Simulation summary

Q: What does transition-state theory on ωB97M-V//r²SCAN+rVV10 give for the etch step (*Ge)2(*GeH)SiH + HCl(g) → (*Ge)2SiHCl + *GeH2 (HCl breaking the Si-Ge dimer bond; Ge in place of three of the site's Si neighbours) on Si(100)-(2×1) passivated with one H per dimer atom (two per dimer) (simulation cell with a 1.18 nm² cross-section parallel to the surface) (remark: r2SCAN+rVV10 missed its lab check on barriers)?
A: The log10(rate/s⁻¹) per free site, from the gas at 1 Torr and 25 °C is -20.1, the log10(rate/s⁻¹) per free site, from the gas at 1 Torr and 250 °C is -10.1, the log10(rate/s⁻¹) per free site, from the gas at 1 Torr and 600 °C is -4.7, the base-10 logarithm of the forward rate constant in s⁻¹ at 25 °C, with the adsorbed state as the initial state is -14.2 and the base-10 logarithm of the forward rate constant in s⁻¹ at 250 °C, with the adsorbed state as the initial state is -3.5.

Q: What does transition-state theory on HSE06-D3(BJ)//r²SCAN+rVV10 with a CCSD(T) cluster correction give for the etch step (*O)SiF3 + CH2F2(g) → *OCH2F + SiF4(g) (CH2F2 breaking the last Si-O back bond; once the site has reacted with 2 HF) on α-cristobalite SiO2(101) with 4.9 single silanols per nm² (1.63 nm² cell) (remark: r2SCAN+rVV10 missed its lab check on barriers)?
A: The log10(r/s⁻¹) for barrier crossing per vacant site from the gas at 1 Torr and 25 °C is -40.6, the log10(r/s⁻¹) for barrier crossing per vacant site from the gas at 1 Torr and 250 °C is -23.2, the log10(r/s⁻¹) for barrier crossing per vacant site from the gas at 1 Torr and 600 °C is -13.7, the log10 of the forward rate constant (s⁻¹) at 25 °C, starting from the adsorbed reactant is -34.8, the log10 of the forward rate constant (s⁻¹) at 250 °C, starting from the adsorbed reactant is -15.6 and the log10 of the forward rate constant (s⁻¹) at 600 °C, starting from the adsorbed reactant is -5.2.

Q: What does transition-state theory on RPBE//r²SCAN+rVV10 give for the etch step (*Ge)2Si(OH)2 + H2O(g) → (*Ge)Si(OH)3 + *GeH (H2O breaking the Si-Ge back bond; once the site has reacted with 1 H2O) on H-terminated Si0.5Ge0.5(100)-(2×1) with one H per dimer atom (Si site with initial bond lengths Si-O 1.64, 1.65 Å and Si-Ge 2.38, 2.39 Å, breaking the 2.38 Å bond, 1.22 nm² cell) (remark: r2SCAN+rVV10 missed its lab check on barriers; one random arrangement of the alloy)?
A: The log10(r/s⁻¹) for barrier crossing per vacant site from the gas at 1 Torr and 25 °C is -17.1, the log10(r/s⁻¹) for barrier crossing per vacant site from the gas at 1 Torr and 250 °C is -9.0, the log10(r/s⁻¹) for barrier crossing per vacant site from the gas at 1 Torr and 600 °C is -4.7 and the log10 of the forward rate constant (s⁻¹) at 25 °C, starting from the adsorbed reactant is -9.2.